{"formula": "F_O in a-InGaZnO4", "case": "on the O site with neighbors Zn (1.92 Å), Zn (1.95 Å), In (2.09 Å) and Zn (2.22 Å) in the pristine host", "xc": "hybrid DFT (HSE06)", "remark": "a learned potential made the glass; not checked against measurements; one site in one model", "energy of the oxygen vacancy filling reaction with half a molecule of F2 (defect charge 0 unfilled and +1 filled, Fermi level at the conduction band minimum, negative if favoured) [eV]": -4.40, "energy of the oxygen vacancy filling reaction with half a molecule of F2 (defect charge +2 unfilled and +1 filled, Fermi level at the conduction band minimum, negative if favoured) [eV]": -4.81}
{"formula": "OH-terminated m-HfO2(001) (7.6 bridging OH nm⁻²)", "xc": "HSE06 ΔSCF on r2SCAN+rVV10 geometries", "remark": "its lab check passed, but had no case like this; its calibration, in a metal, may not carry over", "vacuum-referenced Hf 4f7/2 XPS binding energy of the interior component at a depth of roughly 5 Å (calibrated to a single measured peak) [eV]": 21.39}
{"formula": "hydroxylated α-cristobalite SiO2(101) (single silanols, 4.9 OH/nm²)", "case": "Mo atom (in C8H19MoN2O; bonded to 2 N and O, and to O of the surface) of the adsorbed product of the step O-Mo(NtBu)2(NMe2)* + H2O → O-Mo(NtBu)2(OH)* + HNMe2 (earlier: Mo(NtBu)2(NMe2)2 binds at O-H and loses NMe2 as HNMe2), surface coverage 0.61 nm⁻²", "xc": "HSE06 ΔSCF on r2SCAN+rVV10 geometries", "remark": "not checked against measurements; the product may have lower forms; less sure for a transition metal in a compound", "core-level Mo 3d5/2 binding-energy shift (relative to Mo bonded to 4 N in gaseous Mo(NtBu)2(NMe2)2) [eV]": 1.64}
{"formula": "hcp Ru(0001) with a flat, clean surface", "case": "surface cell area 101 Å²", "xc": "DFT (r2SCAN)", "change in the topmost interlayer distance, relative to its unrelaxed value [%]": -3.8}